DFT results

Task: estimate the HSE06 on r²SCAN geometries result for an O atom (bonded to 4 In; 3.04 Å from the defect) (the lower in coupling of 2 such) at an O vacancy holding one H (charge +1; as H on metal; the missing O was bonded to 4 In; nearest metals In at 2.0 Å, In at 2.4 Å, In at 2.5 Å, In at 2.6 Å and In at 3.4 Å) in In2O3 in the amorphous state (remark: such values missed their lab check; a learned potential made the glass).
Answer: C_Q(¹⁷O) 1.15 MHz

Task: estimate the optB88-vdW on rev-vdW-DF2 geometries result for an ordered monolayer of the carboxylic acid C7HF5O2 (R-COOH → RCOO* + H*, R = pentafluorophenyl, H* on a surface anion) on bare Cu2O(111) (remark: this kind of calculation missed its lab check; a non-stoichiometric surface may be more stable; at one density or more, includes a rearrangement of the surface; at one density or more, protons moved, so the layer isn't quite the equation's product).
Answer: more stable of the coverages 2.15 and 3.23 by energy per molecule 3.23 molecules/nm²

Q: What does PBEsol ΔSCF on r²SCAN+rVV10 geometries give for a C atom (bonded to 3 H and N; one of 3 alike) of intact adsorbed NMe3 on bare Co(0001) (coverage 1.19 per nm²) (remark: its lab check passed, but had no case like this)?
A: The C 1s binding energy (referenced to the Fermi level, calibrated to one measured line) is 285.50 eV.

Task: estimate the LAK on r²SCAN geometries result for an O atom (bonded to 2 Ga and 1 Zn; 2.94 Å from the defect) at an O vacancy (charge +2; the missing O was bonded to 3 Ga; nearest metals Ga at 2.2 Å, Ga at 2.3 Å, Ga at 2.4 Å, Ga at 2.9 Å and Ga at 3.3 Å) in amorphous Ga-Zn-O with Ga:Zn = 5:1 (remark: such values missed their lab check; a learned potential made the glass).
Answer: C_Q(¹⁷O) 4.86 MHz

Task: estimate the HISS result for an As dangling bond backed by one each of As, Ga and In, with an Br atom added, near the interface of Al2O3 on As-terminated In0.5Ga0.5As(001) (0.9 Å below the upper Al2O3/As-terminated In0.5Ga0.5As(001) interface (interface 1), in the In0.5Ga0.5As) (remark: one site in one model; the site was built around H, so may be tight; a lower structure may be missing; the passivant also bonds to other atoms; not checked against measurements).
Answer: Br binding energy relative to the gas-phase atom (positive when bound, EF midway between the VBM and CBM of In0.5Ga0.5As) 2.02 eV and Br binding energy relative to the gas-phase atom (positive when bound, electron chemical potential at the In0.5Ga0.5As CBM) 1.60 eV

Task: estimate the DFT (r2SCAN) result for a Si dangling bond (backed by two Si and one Ge, a model of the Pb1 centre) with added H near the interface of SiO2 on Si0.75Ge0.25(001) strained to Si (1.0 Å into the Si0.75Ge0.25 from interface 1) (remark: one site in one model; a lower structure may be missing; the same calculation in HSE06 missed its lab check).
Answer: binding energy of H relative to a free H atom (positive if bound), charge state 0 before and after binding 3.33 eV, Eb vs. free H atom (EF = EV of Si0.75Ge0.25, positive when bound) 3.33 eV, H binding energy relative to the gas-phase atom (positive when bound, EF midway between the VBM and CBM of Si0.75Ge0.25) 3.33 eV and H binding energy relative to the gas-phase atom (positive when bound, electron chemical potential at the Si0.75Ge0.25 CBM) 3.33 eV

Q: What does PBEsol ΔSCF on r²SCAN geometries give for the (Al_Zr + Y_Zr) complex in HfZrO4 (Pc) (polar orthorhombic phase, Hf and Zr in alternate (001) planes, charge 0, atom: Al with 6 O at 1.84 to 2.17 Å, part of the defect) (remark: such values missed their lab check, which had only other elements)?
A: The Al 2p core-level shift with respect to Al_Hf in the -1 charge state is 0.26 eV.

Q: What does r²SCAN+rVV10 give for ZrS2 (P-3m1) (1T polytype, shear on the (0001) plane along [2-1-10], all other stress components relaxed) (remark: the indices depend on the axes' setting, which may be turned 180° about c from the usual one)?
A: The linear-elastic shear modulus is 10 GPa.